First-principles data

We ran r2SCAN + one-dimensional multiphonon theory with HSE06 coupling on the Mo interstitial (Mo_i) in monoclinic HfO2 (net spin 1 μB at charge +1 and 0 μB at charge 0) (remark: the spin is unsure; other routes probably dominate; such values missed their lab check badly, and real capture can be far faster) and found that its σn (direct multiphonon, 300 K, q = +1) is 9.9e-15 cm².
We ran HISS + one-dimensional multiphonon theory with HSE06 coupling on Ge on N's site in wurtzite GaN [P63mc] (net spin 1 μB at charge +4 and 2 μB at charge +3, in a metastable form at charge +4) (remark: it has rearranged away from the named sites; one charge is never the lowest (negative U); the same atoms are lower as another defect; the spin is unsure; a lower electronic state was found; one vibration describes it poorly; the repulsion is overstated; such values missed their lab check badly, and real capture can be far faster) and found that its direct NMP hole capture cross section, 300 K, charge state +3 is 2.2e-21 cm².
When a Ni atom occupying a Si lattice site (Ni_Si) in 3C-SiC [#216] (net spin 2 μB at charge 0 and 3 μB at charge -1) is calculated with DD-r2SCAN + one-dimensional multiphonon theory with HSE06 coupling (remark: other routes probably dominate; such values missed their lab check badly, and real capture can be far faster), the σn (direct multiphonon, 300 K, q = 0) is 3.1e-22 cm².
When interstitial Fe next to interstitial H in diamond cubic Si [Fd-3m] (net spin 2 μB at charge +1 and 3 μB at charge 0, in a metastable form at charge 0) is calculated with HISS + one-dimensional multiphonon theory with HSE06 coupling (remark: one vibration describes it poorly; from an extrapolated curve; near or past the s-wave limit, so it only shows fast capture; such values missed their lab check badly, and real capture can be far faster), the σn (direct multiphonon, 300 K, q = +1) is 2.4e-13 cm².
When the C interstitial (C_i) in sapphire (Al2O3) (net spin 0 μB at charge 0 and 1 μB at charge -1) is calculated with DD-r2SCAN + one-dimensional multiphonon theory with HSE06 coupling (remark: a lower electronic state was found; depends on where the coupling is taken; such values missed their lab check badly, and real capture can be far faster), the σn (direct multiphonon, 300 K, q = 0) is 7.1e-23 cm².
We ran DD-r2SCAN + one-dimensional multiphonon theory with HSE06 coupling on the O interstitial (O_i) in beta-Si3N4 [#176] (net spin 1 μB at charge +1 and 0 μB at charge 0, in a metastable form at charge 0) (remark: from an extrapolated curve; such values missed their lab check badly, and real capture can be far faster) and found that its direct NMP hole capture cross section, 300 K, charge state 0 is 7.1e-15 cm².
We ran r2SCAN + one-dimensional multiphonon theory with HSE06 coupling on the Ir interstitial (Ir_i) in alpha-quartz SiO2 (net spin 2 μB at charge +1 and 1 μB at charge 0, in a metastable form at charge +1) (remark: such values missed their lab check badly, and real capture can be far faster) and found that its direct NMP hole capture cross section, 300 K, charge state 0 is 6.1e-20 cm².
We ran DD-r2SCAN + one-dimensional multiphonon theory with HSE06 coupling on Te on O's site in monoclinic ZrO2 [P21/c] (on the O site with 4 Zr neighbours at a mean 2.21 Å, net spin 1 μB at charge +3 and 0 μB at charge +2, in a metastable form at charge +2) (remark: it has rearranged away from the named sites; one charge is never the lowest (negative U); other routes probably dominate; such values missed their lab check badly, and real capture can be far faster) and found that its σn (direct multiphonon, 300 K, q = +3) is 5.7e-21 cm².
When the C interstitial (C_i) in aluminum nitride (AlN) (net spin 1 μB at charge +1 and 2 μB at charge 0) is calculated with DD-r2SCAN + one-dimensional multiphonon theory with HSE06 coupling (remark: the spin is unsure; from an extrapolated curve; depends on where the coupling is taken; such values missed their lab check badly, and real capture can be far faster), the direct NMP hole capture cross section, 300 K, charge state 0 is 2.2e-23 cm².
When the vacancy–Li complex (V_O–Li_Zn) in indium gallium zinc oxide (InGaZnO4) [#10] (with its cations ordered, on the O site with 3 In + 1 Zn neighbours at a mean 2.12 Å, net spin 0 μB at charge +1 and 1 μB at charge 0, in a metastable form at charge +1) is calculated with HSE06 + one-dimensional multiphonon theory (remark: one charge is never the lowest (negative U); from an extrapolated curve; other routes probably dominate; near or past the s-wave limit, so it only shows fast capture; such values missed their lab check badly, and real capture can be far faster), the σn (direct multiphonon, 300 K, q = +1) is 9.4e-15 cm², the σn (direct multiphonon, 150 K, q = +1) is 4.9e-16 cm², the σn (direct multiphonon, 450 K, q = +1) is 2.8e-14 cm², the nonradiative electron capture coefficient at 300 K, direct multiphonon emission, for a center initially in charge state +1 is 2.2e-07 cm³/s and the thermal activation energy of σn near 300 K, electron capture at q = +1 is 0.09 eV.
We ran DD-r2SCAN + one-dimensional multiphonon theory with HSE06 coupling on a vacancy on the Ga sublattice (V_Ga) in gallium arsenide (GaAs) (net spin 3 μB at charge 0 and 2 μB at charge -1) (remark: the spin is unsure; the carrier changes its orbital on the way; from an extrapolated curve; other routes probably dominate; such values missed their lab check badly, and real capture can be far faster) and found that its σn (direct multiphonon, 300 K, q = 0) is 3.1e-24 cm².
We ran r2SCAN + one-dimensional multiphonon theory with HSE06 coupling on the C interstitial (C_i) in β-Ga2O3 (net spin 1 μB at charge +1 and 0 μB at charge 0, in a metastable form at charge +1) (remark: one charge is never the lowest (negative U); the host also self-traps holes; from an extrapolated curve; such values missed their lab check badly, and real capture can be far faster) and found that its direct NMP hole capture cross section, 300 K, charge state 0 is 4.6e-18 cm².
When the vacancy–C complex (V_Si–C_Si) in zincblende SiGe [#216] (an ordered alloy, net spin 1 μB at charge -1 and 0 μB at charge -2) is calculated with HSE06 + one-dimensional multiphonon theory (remark: the spin is unsure; the same atoms are lower as another defect; a lower electronic state was found; such values missed their lab check badly, and real capture can be far faster), the σn (direct multiphonon, 300 K, q = -1) is 9.3e-18 cm², the σn (direct multiphonon, 150 K, q = -1) is 4.6e-19 cm², the σn (direct multiphonon, 450 K, q = -1) is 3e-17 cm², the nonradiative electron capture coefficient at 300 K, direct multiphonon emission, for a center initially in charge state -1 is 1.9e-10 cm³/s and the thermal activation energy of σn near 300 K, electron capture at q = -1 is 0.09 eV.